DFT results

## thiogallate-type CdAl₂S₄
SCAN results
energy of formation: -1.18 eV/atom

## SrZnH₂F₂ (space group Cmmm, no. 65)
PET-MAD-S 1.6+D3(BJ) (machine-learned potential) results
energy of formation: -1.70 eV/atom